When Ag₂O₄RbV (space group I-42m) is calculated with r2SCAN+rVV10, the calculated density is 5.57 g/cm³, the formation energy with respect to competing phases is 15 meV per atom and the atomisation energy per atom is 4.58 eV atom⁻¹.
When AlBiO₆SrTi (space group R3) is calculated with DFT-r2SCAN, the calculated density is 6.78 g/cm³, the formation energy with respect to competing phases is 46 meV per atom and the atomisation energy per atom is 5.78 eV atom⁻¹.
When Au₂B₄Ti₃ (space group P-3m1) is calculated with DFT-r2SCAN, the calculated density is 9.30 g/cm³, the formation energy with respect to competing phases is 77 meV per atom, the atomisation energy per atom is 5.90 eV atom⁻¹ and the total density of states (TDOS) at E_F is 0.34 per eV per atom.
When AsBrMg₂ (space group I-42d) is calculated with DFT-r2SCAN, the calculated density is 2.97 g/cm³, the formation energy with respect to competing phases is 171 meV per atom and the atomisation energy per atom is 2.87 eV atom⁻¹.
We ran r2SCAN+rVV10 on Ag₂SSnTe₂ (space group Cmc2₁) and found that its calculated density is 5.80 g/cm³, its formation energy with respect to competing phases is 70 meV per atom and its atomisation energy per atom is 3.12 eV atom⁻¹.
We ran DFT-r2SCAN on YMnTi2O6 (space group P42/nmc) and found that its calculated density is 5.12 g/cm³, its formation energy with respect to competing phases is 44 meV per atom, its atomisation energy per atom is 6.55 eV atom⁻¹ and its total density of states (TDOS) at E_F is 0.26 per eV per atom.
When GeSc₄Se₃ (space group I4/mmm) is calculated with r2SCAN+rVV10, the calculated density is 5.00 g/cm³, the formation energy with respect to competing phases is -3 meV per atom, the atomisation energy per atom is 5.32 eV atom⁻¹ and the total density of states (TDOS) at E_F is 0.40 per eV per atom.
When Ba2AgTaO5 (space group P4/mmm) is calculated with DFT-r2SCAN, the calculated density is 7.37 g/cm³, the formation energy with respect to competing phases is 44 meV per atom and the atomisation energy per atom is 5.92 eV atom⁻¹.
We ran r2SCAN+rVV10 on TaNbS4 (space group P-6m2) and found that its calculated density is 5.70 g/cm³, its formation energy with respect to competing phases is 0 meV per atom and its total density of states (TDOS) at E_F is 0.52 per eV per atom.
When ScNbN2 (space group R-3m) is calculated with DFT-PBEsol, the calculated density is 6.46 g/cm³ and the total density of states (TDOS) at E_F is 0.36 per eV per atom.
We ran DFT-r2SCAN on Cu₂₁S₄₀Se₄W₁₁ (space group P1) and found that its calculated density is 4.77 g/cm³, its formation energy with respect to competing phases is 27 meV per atom and its atomisation energy per atom is 4.44 eV atom⁻¹.
When CuGaMg₃₀O₇₂V₁₆ (space group P3) is calculated with DFT-r2SCAN, the calculated density is 3.96 g/cm³, the formation energy with respect to competing phases is 78 meV per atom and the atomisation energy per atom is 5.54 eV atom⁻¹.